First-principles data

Sb2 Ti8 Zn1 (space group P-1) | HSE06 | D(E) averaged from about 0.4 eV below to about 0.4 eV above EF 0.716 states/eV per atom
Sb4 Se3 Te3 (100) surface (space group Immm), 8.5 Å film | HLE17 (remark: doubtful) | work function 5.7 eV
Hg1 Pb2 S3 (space group C2/m) | PBEsol (remark: without LO-TO splitting) | ω_max(Γ) 279 cm^-1
Ir9 Nb2 Rh1 (space group P4/mmm), substitutional Au on the Ir site (site 2 of 4), 5.56% Au | PBEsol | D(E) averaged from about 0.4 eV below to about 0.4 eV above EF 0.816 states/eV per atom